Calculated properties

[DFT-HSE06] cesium rhodium oxide Cs4RhO4 (C2/m): calculated electronic band gap = 2.41 eV